DFT results

Calculations on ZrMoSi in Pnma with LDA yield an electronic density of states near the Fermi level (within about 0.4 eV) of 0.480 states/eV per atom.

Calculations on a (110) slab of TlAuI6 in C2/m (12.9 Å film) with optB88-vdW (remark: doubtful: it includes the strain energy of another functional's geometry) yield a γ_surf of 0.19 J m-2.

With PBEsol, we obtain for Al5N4P in Imm2 an enthalpy of formation of -1.17 eV/atom.

With r2SCAN, we obtain for a (001) slab of SrCuS2 in Cmcm (9.0 Å film) a valence band maximum below the vacuum level of 4.91 eV.

Calculations on a (001) slab of NbCo in Pnma (7.5 Å film) with GAM yield an electronic density of states near the Fermi level (within about 0.2 eV) of 1.099 states/eV per atom.

Calculations on a (100) slab of MgAg2GeS4 in I-4 (5.6 Å film) with PBEsol yield a CBM depth below vacuum of 4.07 eV.

Calculations on Zr8Ir5RhCo2 in Cm with HSE06 yield a calculated energy band gap of 0.00 eV.

With PBEsol, we obtain for a (111) slab of Mg6Si2N in Fm-3m (9.8 Å film) a valence band maximum below the vacuum level of 3.98 eV.